InGaZnO4 (amorphous), In atom (bonded to 6 O; 2.50 Å from the defect) at an O vacancy holding two H (charge +2; as one H on metal and a hydroxyl; the missing O was bonded to 2 Ga and 1 Zn; nearest metals Ga at 2.0 Å, Zn at 2.1 Å, Ga at 2.5 Å, Ga at 3.1 Å and In at 3.4 Å)
functional: r2SCAN
remark: such values missed their lab check, which had only other elements; a learned potential made the glass
¹¹⁵In quadrupolar coupling constant C_Q: 124 MHz
electric field gradient asymmetry parameter: 0.59